{"formula": "Al3Ir", "sg": "P6_3/mmc", "case": "suspended 1.6 nm diameter [2-1-10]-oriented nanowire, 56 atoms per unit cell, composition Al42Ir14", "xc": "RPBE on rescaled r2SCAN geometries", "remark": "not checked against measurements; partly reconstructed from the ideal cut", "E − E_bulk per atom at 0 K [eV atom⁻¹]": 0.320, "excess energy per unit nominal surface area at 0 K [J m⁻²]": 1.31}